Simulation summary

amorphous GaZnO_x (Ga/Zn = 5/1), Ga atom (bonded to 5 O; 3.88 Å from the defect) at an O vacancy holding one H (charge -1; as H on metal; the missing O was bonded to 2 Ga and 1 Zn; nearest metals Ga at 1.2 Å, Ga at 1.8 Å, Zn at 2.5 Å, Ga at 3.3 Å and Ga at 3.3 Å)
functional: r²SCAN
remark: such values missed their lab check; a learned potential made the glass; metals trap two of the electrons, and in HSE06 such forms are almost never as stable as charge +1
quadrupole coupling C_Q of ⁷¹Ga: 8.8 MHz
field-gradient asymmetry η: 0.75

clean W(110) surface, bis(tert-butylimido)bis(dimethylamido)molybdenum adsorbed on a full inhibitor layer of acetic acid (bound by AcOH → C2H3O2* + ½ H2; 7.4 per nm²), less one molecule per cell,, 1.48 nm² cell
functional: optB88-vdW//r2SCAN+rVV10
remark: not checked against measurements
molecular adsorption energy (negative if bound): -0.82 eV

β-Si3N4 (P6_3/m, hexagonal), Mg dopant on a Si site (Mg_Si), charge 0, spin 1, about Cs symmetry, nucleus: Mg with 4 N at 1.91 to 2.02 Å, part of the defect, 1.98 Å from the atom with the most spin
functional: DD-PBE0 on HSE06 geometries
net spin on the atom (in its Voronoi cell): -0.002 electrons

amorphous In-Ga oxide (In:Ga = 1:1), O atom (neighbours Ga at 1.93 Å (which has 5 O), In at 2.02 Å (5 O), In at 2.13 Å (6 O)), defect-free, quenched sample 3, 1 eV broadening, energy scale calibrated to ZnO's measured peak
functional: r2SCAN with half a core hole
remark: not checked against measurements; a learned potential made the glass
peak cross-section of the O K-edge absorption (1st of 4 peaks): 0.98 Mb
peak cross-section of the O K-edge absorption (2nd of 4 peaks): 0.90 Mb
peak cross-section of the O K-edge absorption (3rd of 4 peaks): 0.77 Mb
peak cross-section of the O K-edge absorption (4th of 4 peaks): 0.55 Mb

H-covered Si(001)-2×1 with rebonded SB steps, reaction PH3(g) + H* → PH2* + H2(g) (exchange with a surface group; the two bonds swap partners) at a surface Si atom that is rebonded to a step, 4.73 nm² cell
functional: transition-state theory on HSE06-D3(BJ)//r2SCAN+rVV10
remark: not checked against measurements
log10 of the rate of crossing the barrier in s⁻¹ (from the gas at 1 Torr, per free site, 400 °C): -10.8
log10 of the rate of crossing the barrier in s⁻¹ (from the gas at 1 Torr, per free site, 600 °C): -7.6
log10 of the rate of crossing the barrier in s⁻¹ (from the gas at 1 Torr, per free site, 800 °C): -5.5
log10 of the rate of crossing the barrier in s⁻¹ (from the gas at 1 Torr, per free site, 1000 °C): -4.0
log10 of the rate constant of crossing the barrier in s⁻¹ (from the adsorbed state, 400 °C): -3.7
log10 of the rate constant of crossing the barrier in s⁻¹ (from the adsorbed state, 600 °C): -0.1

bare Pt(111) vs. a-SiO2 (4.1 OH/nm²), initial uptake of MoCl5 with no inhibitor, precursor at 10 Pa
functional: transition-state theory on r2SCAN+rVV10 (no better than guessing on published processes)
remark: this method missed its lab check on sticking probabilities; first steps on ideal surfaces, not a film's selectivity; one patch of a glass that a learned potential made; the slab has a lower form; this approach missed its lab check on selectivity; uptake on Pt(111) may be too high; uptake on SiO2 may be too low
log10 of the uptake rate on Pt(111) over that on SiO2 (250 °C): 1.0
log10 of the uptake rate on Pt(111) over that on SiO2 (400 °C): 1.8
log10 of the uptake rate on Pt(111) over that on SiO2 (550 °C): 2.2

wurtzite AlN co-doped with Mg on 8.33% of cation sites and O on 8.33% of anion sites, stress-free, one quasi-random Al44Mg4N44O4 cell
functional: GGA-PBEsol
remark: the same calculation in r2SCAN+rVV10 missed its lab check
optical permittivity perpendicular to c: 4.43
optical permittivity along c: 4.65

hydroxylated m-HfO2(-111), OH_t = 2.3 nm⁻² and OH_br = 2.3 nm⁻² (t = terminal, br = bridging), reaction O-H* + SiMe3(OEt) → O-SiMe3* + EtOH (first ligand exchange), 1.31 nm² cell
functional: ωB97M-V//r2SCAN+rVV10
remark: r2SCAN+rVV10 missed its lab check on barriers; a higher saddle may lie on the way; other bonds change too
activation barrier (from an intermediate): 1.04 eV
transition-state energy (relative to the separated reactants): -0.45 eV
reverse barrier (from an intermediate): 0.81 eV
overall barrier (largest rise from any state to a later one, desorption included): 1.13 eV

gas-phase silylation reaction MoO2Br2 + SiHCl3 → MoO2(SiCl3)Br + HBr
functional: transition-state theory with Eckart tunneling on ωB97M-V//ωB97X-D3(BJ)
remark: not checked against measurements
log10 of the rate constant in cm³ molecule⁻¹ s⁻¹ (100 °C, high-pressure limit): -39.1
log10 of the rate constant in cm³ molecule⁻¹ s⁻¹ (200 °C, high-pressure limit): -33.9
log10 of the rate constant in cm³ molecule⁻¹ s⁻¹ (300 °C, high-pressure limit): -30.5
log10 of the rate constant in cm³ molecule⁻¹ s⁻¹ (400 °C, high-pressure limit): -28.0

SiBr3CH3(ads) → SiBr2CH3(ads) + Br(ads) on TiSi(210) (Si termination, b < c < a setting)
functional: RPBE//rev-vdW-DF2
energy of the transition state relative to the gas-phase reactant: 0.50 eV

splitting of adsorbed SiHI2 into adsorbed SiI2 and one hydrogen adatom on the silicon-terminated (10-11) plane of hexagonal MoSi2
functional: harmonic transition-state theory on r2SCAN+rVV10//rev-vdW-DF2
remark: the same calculation in rev-vdW-DF2 missed its lab check on barriers; the surface itself rearranges; the saddle has no imaginary mode on a rigid slab; the barrier may be too low, as DFT didn't follow the whole path
log10 of the backward rate constant in s⁻¹ (300 °C, per site at unit coverages): 6.1

gas-phase dissociation SiH3(CH2Ph)⁺ → SiH3⁺ + CH2Ph
functional: ωB97M-V//ωB97X-D3(BJ)
remark: not checked against measurements
dissociation energy at 0 K: 2.91 eV

the reaction AlCl3* → AlCl2* + Cl* on Ru(0001)
functional: harmonic transition-state theory on r2SCAN+rVV10//rev-vdW-DF2
remark: the same calculation in rev-vdW-DF2 missed its lab check on barriers; it probably has a faster way to split; no saddle, as the path falls straight to the products
log10 of the forward rate constant in s⁻¹ (200 °C): 13.0
log10 of the forward rate constant in s⁻¹ (300 °C): 13.0
log10 of the forward rate constant in s⁻¹ (400 °C): 13.0
log10 of the backward rate constant in s⁻¹ (300 °C, per site at unit coverages): 9.7
log10 of the reaction probability per collision from the gas (300 °C): 0.0

hydroxylated monoclinic ZrO2(-111) with 4.5 bridging OH nm⁻², reaction O-H* + Hf(NMe2)4 → O-Hf(NMe2)3* + HNMe2 (Hf(NMe2)4 = tetrakis(dimethylamido)hafnium) at a full inhibitor layer of (dimethylamino)trimethylsilane (bound by SiMe3(NMe2) + H* → SiC3H9* + C2H7N; 3.0 per nm²), 1.33 nm² cell, gas at 10 Pa
functional: transition-state theory on r2SCAN+rVV10
remark: not checked against measurements; from a constrained structure, not a true saddle; the final products' energy is unknown; with estimated vibrations
log10 of the net rate per site in s⁻¹, ignoring competing reactions (150 °C): -46.1
log10 of the net rate per site in s⁻¹, ignoring competing reactions (250 °C): -38.8
log10 of the net rate per site in s⁻¹, ignoring competing reactions (350 °C): -33.9

gaseous CHF2Br, name: bromodifluoromethane
functional: ωB97X-D3(BJ)
F-C-H angle: 110 degrees

the fcc Cu(111) / 7.5 N atoms per nm² / fcc Cu(111) junction, listed from the bottom up, close-packed rows parallel, the two leads twinned
functional: r²SCAN
remark: this method missed its lab check; an idealized interface; the parted faces rebuild; a lower structure may exist
work of separation (at the weakest cut): 2.31 J/m²

B20 CoSi (P213), Ti on Co's site
functional: r²SCAN
remark: not checked against measurements
relaxation volume: 10.4 Å³
local moment on the solute: 0.6 μB
change in the total moment from the defect: 2.9 μB
slope of the formation energy with tensile biaxial strain in the (001) plane: -197 meV/%
slope of the formation energy with tensile strain under uniaxial stress along [100]: -71 meV/%

bare, unpassivated (110) RuAl, surface Ru atom (bonded to 6 Al and 4 Ru, and to N of the adsorbate; 0.2 Å above the adsorbate-free surface's top heavy atom; one of 2 alike) beside intact adsorbed NH2, coverage 1.00 per nm²
functional: r2SCAN on r2SCAN+rVV10 geometries
Bader charge of Ru (ground state): -1.30 e
Bader charge of Ru (with the core hole, counting its charge): -1.22 e

gaseous NbOCl, name: chlorooxoniobium
functional: ωB97M-V//ωB97X-D3(BJ)
remark: not checked against measurements
vertical ionization energy: 8.03 eV
adiabatic ionization energy: 7.90 eV
vertical electron affinity: 1.43 eV
adiabatic electron affinity: 1.63 eV
anion vertical detachment energy: 1.75 eV

amorphous InZnO_x (In/Zn = 1/3), O atom (bonded to 4 Zn; 3.34 Å from the defect) (the lower in coupling of 2 such) at an O vacancy (charge 0; the missing O was bonded to 1 In and 3 Zn; nearest metals Zn at 1.7 Å, Zn at 1.8 Å, In at 2.0 Å, Zn at 2.4 Å and In at 3.3 Å)
functional: LAK on r2SCAN geometries
remark: such values missed their lab check; a learned potential made the glass; the sign means little, as η is near 1
quadrupole coupling C_Q of ¹⁷O: 1.16 MHz

amorphous InGaZnO4 (a-InGaZnO4), O atom (neighbours Ga at 1.82 Å (which has 4 O), Zn at 1.96 Å (5 O), Zn at 1.98 Å (4 O)), defect-free, quenched sample 8, rearranged to a lower form, 1 eV broadening, energy scale calibrated to ZnO's measured peak
functional: LAK with a full core hole on r2SCAN geometries
remark: such values missed their lab check; a learned potential made the glass
onset of the O K-edge absorption (where the cross-section reaches 0.25 Mb): 531.63 eV
centroid of the O K-edge absorption (over 528 to 548 eV): 538.34 eV
peak energy of the O K-edge absorption (1st of 4 peaks): 533.3 eV
peak energy of the O K-edge absorption (2nd of 4 peaks): 535.4 eV
peak energy of the O K-edge absorption (3rd of 4 peaks): 537.4 eV
peak energy of the O K-edge absorption (4th of 4 peaks): 542.3 eV

zincblende SiGe, vacancy on the Si sublattice (V_Si), an ordered alloy, charge -1, spin 3/2, about Td symmetry, nucleus: Si with 4 Ge at 2.40 to 2.41 Å, 4.76 Å from the atom with the most spin, mean of 12 alike
functional: PBEsol on HSE06 geometries
remark: the isotropic part lacks core polarization
isotropic ²⁹Si hyperfine coupling a: 0.58 MHz
axial ²⁹Si hyperfine coupling b (A∥ = a + 2b): -0.16 MHz

N in place of O at the 180° domain wall on (010) in polar orthorhombic (Pca21) Hf0.5Zr0.5O2, with the tetragonal pattern kept and the polar layers in register, cations ordered in planes that alternate along c, charge -1, defect at (0.25, 0.75, 0.25) of the non-polar parent's cell, 3-fold O site, one defect per 53 Å² of wall
functional: r2SCAN on r2SCAN+rVV10 geometries
remark: not checked against measurements; the wall slides freely from some places; the wall is held partway through a step, so it depends on the defects' spacing; uncorrected for its images' field, which can attract the wall
binding energy to the wall (positive if they attract): 0.200 eV

AlB2-type ScB2 (P6/mmm, hexagonal)
functional: RPBE//rev-vdW-DF2
remark: not checked against measurements
formation energy: -0.82 eV/atom
lab value: formation enthalpy = -63.3 kcal/mol (298 K)